First-principles data

An arsenic-for-selenium substitution (site 4 of 4) in NbWSe<sub>4</sub> (P-3m1) (on 1 of 24 sublattice sites) was studied in PET-MAD-S 1.6 (machine-learned potential) (remark: doubtful: it includes the strain energy of another functional's geometry), where its ΔE<sub>sub</sub> equals 1.48 eV.
Within revPBE+D3(BJ), a copper-for-zinc substitution in Mg<sub>4</sub>ZnO<sub>5</sub> (R-3m) (on 1 of 4 sublattice sites) (remark: doubtful: it includes the strain energy of another functional's geometry) is found to have a ΔE<sub>sub</sub> of 1.96 eV.
A chlorine substitutional on carbon in WNb2CN2 (P3m1) (1 in 4) was studied in PET-MAD-S 1.6 (machine-learned potential), where its ΔE<sub>sub</sub> equals 3.79 eV.
Within GGA-PBEsol, an arsenic-for-tellurium substitution (site 4 of 5) in Mg<sub>2</sub>Zn<sub>3</sub>Te<sub>5</sub> (R3m) (on 1 of 20 sublattice sites) is found to have a ΔE<sub>sub</sub> of 1.71 eV.
Within BLYP, a tellurium-for-antimony substitution (next to 1 Ga and 3 In) in InGa<sub>2</sub>AsSb<sub>2</sub> (P3m1) (on 1 of 8 sublattice sites) (remark: doubtful: it includes the strain energy of another functional's geometry) is found to have a ΔE<sub>sub</sub> of -0.46 eV.
Within rev-vdW-DF2, As substituting for Se (site 2 of 3) in ZrPt2Se6 (P-3m1) (1 in 24) is found to have a ΔE<sub>sub</sub> of 0.43 eV.
A silicon-for-phosphorus substitution (next to 3 Al and 1 In) in In<sub>2</sub>AlP<sub>2</sub>As (P3m1) (on 1 of 8 sublattice sites) was studied in PBE+D3(BJ) (remark: doubtful: it includes the strain energy of another functional's geometry), where its ΔE<sub>sub</sub> equals 1.83 eV.
An aluminum-for-titanium substitution in titanium dioxide (P6<sub>2</sub>22) (on 1 of 9 sublattice sites) was studied in GGA-PBEsol, where its ΔE<sub>sub</sub> equals 3.28 eV.
A gallium-for-silicon substitution in HfSiC<sub>2</sub> (R3m) (on 1 of 7 sublattice sites) was studied in GGA-PBEsol, where its ΔE<sub>sub</sub> equals 1.63 eV.
S substituting for Se in WVSe2Te2 (P-6m2) (1 in 8) was studied in rVV10, where its ΔE<sub>sub</sub> equals -0.51 eV.
A lead-for-gallium substitution (site 4 of 5) in Ga<sub>5</sub>AlSb<sub>6</sub> (P3m1) (on 1 of 15 sublattice sites) was studied in GGA-PBE (remark: doubtful), where its ΔE<sub>sub</sub> equals 0.95 eV.
In substituting for Pb in TaPbS2 (P63/mmc) (1 in 8) was studied in PET-OMAD-S (machine-learned potential), where its ΔE<sub>sub</sub> equals 0.01 eV.